DFT results

With ωB97M-V/SMD//B3LYP-D4 with no outer waters and a literature proton hydration energy, we obtain for the aqueous equilibrium [Ni(OH)2(H2O)4]⁺ ⇌ [Ni(OH)3(H2O)3] + H⁺ (remark: this method missed its lab check; the method's mean absolute error on like measurements is 4.1 log units) a pKa (25 °C) of 3.7 and a standard Gibbs free energy change for the reaction at 25 °C of 21.3 kJ/mol.

Calculations on the reversible dissociation of CH$_{3}$N$_{5}$(aq) to CH$_{2}$N$_{5}$⁻(aq) and H⁺(aq) (ligand, in any protonation state: 5-aminotetrazolate) with r2SCAN-D4/SMD//B3LYP-D4 with 12 explicit outer waters (remark: the method's mean absolute error on like measurements is 2.0 log units) yield a pKa (25 °C) of 5.6.

Calculations on the reversible dissociation of C$_{2}$H$_{8}$O$_{7}$P$_{2}$(aq) to C$_{2}$H$_{7}$O$_{7}$P$_{2}$⁻(aq) and H⁺(aq) (ligand, in any protonation state: 1-hydroxyethane-1,1-diphosphonate) with ωB97M-V/SMD//B3LYP-D4 with no outer waters and a literature proton hydration energy (remark: this method missed its lab check; the method's mean absolute error on like measurements is 3.0 log units) yield a pKa (25 °C) of -3.7 and a standard Gibbs free energy change for the reaction at 25 °C of -21.0 kJ/mol.

With ωB97M-V/C-PCM//B3LYP-D4 with no outer waters and a literature proton hydration energy, we obtain for the aqueous equilibrium [Ce(C3H3O4)(H2O)7]²⁺ + H2O ⇌ [Ce(C3H2O4)(H2O)8]⁺ + H⁺ (ligand, in any protonation state: malonate) (remark: the same calculation in ωB97M-V/SMD missed its lab check) a pKa (25 °C) of -0.7.